| crystal | method | remark | calculated electronic band gap of the insulating layer [eV] |
|---|---|---|---|
| amorphous BeO on GaN | dielectric-dependent PBE0 | a learned potential made the glass | 8.34 |
| Si0.8Ta0.2O1.28N0.55/GaN gate stack | dielectric-dependent PBE0 | a learned potential made the glass | 5.95 |
| amorphous Nb1O1.52N0.65 on 4H-SiC | dielectric-dependent PBE0 | a learned potential made the glass | 3.60 |
| Si0.9Al0.1N1.3/GaN gate stack | dielectric-dependent PBE0 | a learned potential made the glass | 4.74 |
| amorphous Al0.7Mg0.3O1.35 on GaN | dielectric-dependent PBE0 | a learned potential made the glass | 6.96 |
| amorphous Al0.6Ho0.4O1.5 on GaN | dielectric-dependent PBE0 | a learned potential made the glass; 4f levels left out | 6.50 |
| Al0.6B0.4O1.5/GaN gate stack | dielectric-dependent PBE0 | a learned potential made the glass | 8.32 |
| Hf0.5Si0.5O1.22N0.52/GaN gate stack | dielectric-dependent PBE0 | a learned potential made the glass | 5.49 |